Simulation summary

r²SCAN+rVV10 predicts that GdSbTe₃ [R3m, #160] has a mean Bader basin volume (Gd) of 18.9 Å³, a mean Bader basin volume (Sb) of 26.4 Å³ and a mean Bader basin volume (Te) of 41.1 Å³. DFT-r2SCAN predicts that Ni3Pb2S2 [R-3m] has a mean Bader basin volume (Ni) of 12.3 Å³, a mean Bader basin volume (Pb) of 22.9 Å³ and a mean Bader basin volume (S) of 20.8 Å³. DFT-r2SCAN gives Ca₂Cu₂Sn intermetallic [Immm, #71] a mean Bader basin volume (Ca) of 14.8 Å³, a mean Bader basin volume (Cu) of 22.2 Å³ and a mean Bader basin volume (Sn) of 35.5 Å³. DFT-r2SCAN gives Lu6Ge4O17 [P2/c] a mean Bader basin volume (Lu) of 12.4 Å³, a mean Bader basin volume (Ge) of 7.6 Å³ and a mean Bader basin volume (O) of 15.4 Å³. DFT-r2SCAN gives sodium scandium indium sulfide (Na₃Sc₂InS₆) [C2/m, #12] a mean Bader basin volume (Na) of 9.1 Å³, a mean Bader basin volume (Sc) of 10.2 Å³, a mean Bader basin volume (In) of 14.9 Å³ and a mean Bader basin volume (S) of 30.5 Å³. DFT-r2SCAN gives EuAg₂Zn₃ intermetallic [P6/mmm, #191] a mean Bader basin volume (Eu) of 20.5 Å³, a mean Bader basin volume (Ag) of 20.2 Å³ and a mean Bader basin volume (Zn) of 17.6 Å³. DFT-r2SCAN predicts that lanthanum cobalt indium silicide (La₃CoIn₃Si₂) [P6̄2m, #189] has a mean Bader basin volume (La) of 23.2 Å³, a mean Bader basin volume (Co) of 18.4 Å³, a mean Bader basin volume (In) of 24.3 Å³ and a mean Bader basin volume (Si) of 27.4 Å³. DFT-r2SCAN gives TiRhAu [Imm2] a mean Bader basin volume (Ti) of 9.3 Å³, a mean Bader basin volume (Rh) of 17.6 Å³ and a mean Bader basin volume (Au) of 20.1 Å³.